Simulation summary

crystal  symmetry  case  method  slab thickness between the outermost non-H nuclei [Å]  smallest separation between two non-hydrogen atoms [Å]
2H-Si (11-20)  -  H-terminated 7.6 Å slab  DFT-LDA  5.680  2.331
SiGe (11-20)  R-3m  H-terminated 7.9 Å slab  GGA-PBEsol  5.957  2.354